First-principles data

crystal & symmetry & system & method & remark & result & experiment \\
\hline
LuYIn6 & P4/mmm & - & LAK & doubtful & density of states within about 0.2 eV of the Fermi energy 0.398 states/eV per atom & - \\
N & P42/mnm & at 2 GPa & HSE06+D3 & doubtful: two programs disagree under rVV10 & mean atomic volume 16.6 Å^3/atom & - \\
monoclinic NiPd2 intermetallic & C2/m & at a pressure of 16 GPa & DFT-HSE06 & - & density of states within about 0.2 eV of the Fermi energy 0.282 states/eV per atom; DOS spin polarization near EF -31.22 %; largest local spin magnetic moment μ_spin 1.372 μ_B & - \\
monoclinic manganese iron fluoride Mn2FeF9 & C2/c & - & PBE+U & - & formation energy per atom -2.74 eV per atom & - \\
VCu2Ge & I4/mmm & +2% uniaxial strain along [110] & DFT-r2SCAN & - & mean atomic volume 13.0 Å^3/atom & - \\
tetragonal Fe3Rh5 intermetallic & P4/mmm & - & DFT (LDA) & - & net magnetic moment μ 0.76 μB per atom & - \\
triclinic C7H6N4O & P-1 & - & HSE06+D3(BJ) & doubtful & CBM effective mass 4.62 mₑ & - \\
LaMnRuP2 & I-4m2 & - & DFT-r2SCAN & - & lattice constant a 3.992 Å; lattice constant c 10.62 Å; ρ 7.003 g/cc; average nearest-neighbor distance ⟨dNN⟩ 2.461 Å & - \\
monoclinic Sr4Al2Ge2BiAs & Pm & - & mBEEF & doubtful: it includes the strain energy of another functional's geometry & formation energy per atom -0.61 eV per atom & - \\
rhombohedral SbInSeTe2 & R3m & - & MACE-MPA-0 (machine-learned potential) & doubtful: it includes the strain energy of another functional's geometry & formation energy per atom -0.27 eV per atom & - \\
tetragonal Y3Pd2Cd intermetallic & P4/mmm & - & SevenNet-0 (machine-learned potential) & - & mean atomic volume 23.4 Å^3/atom & - \\
monoclinic Ta4SeS11 & Pm & -2% equibiaxial strain in (010) & r2SCAN+D3(BJ) & - & longest center-to-vertex distance in the Se coordination polyhedron 2.621 Å; out-of-plane strain ε⊥ for the (010) orientation 0.590 % & - \\
MoSn3Te8 & P3m1 & - & r2SCAN+rVV10 & doubtful: it relaxed to a cell whose proportions differ from the given one's by over 8% & net magnetic moment μ 0.02 μB per atom & - \\
cubic WMnFeAl intermetallic & F-43m & - & DFT-PBEsol & without LO-TO splitting & highest-frequency Γ mode without LO–TO splitting 359 cm^-1 & - \\
tetragonal MgZnGeSiAs4 & I-4 & - & DFT-HSE06 & - & computed energy band gap 1.73 eV & - \\
BaLaNiSbO6 & Cm & - & DFT-PBEsol & doubtful & CBM effective mass 1.72 mₑ & - \\
La3AuN3 & P4/mmm & +0.75% uniaxial strain along [100] & SOGGA & - & density of states within about 0.2 eV of the Fermi energy 0.262 states/eV per atom; E_strain 0.443 meV atom⁻¹; uniaxial stress σ (positive in tension) 1.156 GPa & - \\
Ca4Bi2O & I4/mmm & +4.5% biaxial strain in the (100) plane & DFT-r2SCAN & - & hole effective mass (harmonic mean over directions) 0.210 mₑ; E_strain 31.22 meV atom⁻¹; average in-plane stress (tensile positive) 3.971 GPa & - \\
tetragonal Mo10B4AsP & I422 & - & DFT-PBEsol & - & mean atomic volume 12.4 Å^3/atom & - \\
monoclinic mercury lead tin sulfide HgPb2SnS4 & C2/m & - & DFT-r2SCAN & - & mean atomic volume 24.8 Å^3/atom & - \\
trigonal RuNi2Al3 intermetallic & P-3m1 & - & MACE-MPA-0 (machine-learned potential) & - & K0 177 GPa & - \\
trigonal indium gallium thallium selenide InGa3Tl4Se8 & P3m1 & at the lattice parameters of InGa3Al4Se8 & HSE06+D3 & - & average nearest-neighbor distance ⟨dNN⟩ 2.555 Å; ⟨d⟩ from the Tl site to its 4 NNs 2.636 Å & - \\
MgCu2SiS4 & Pmn21 & -0.5% biaxial strain in the (001) plane & DFT-HSE06 & - & computed energy band gap 3.13 eV & unstrained MgCu2SiS4 (orthorhombic, Pmn21): band gap 3.2 eV \\
PbCuAsS4 & C2 & - & PBEsol+DMFT & - & highest long-lived on-site d-electron moment in the paramagnetic (PM) phase 0.044 μ_B; maximum instantaneous local moment of a d shell 0.431 μ_B; ratio of the quasiparticle effective mass to the band mass 1.004 & - \\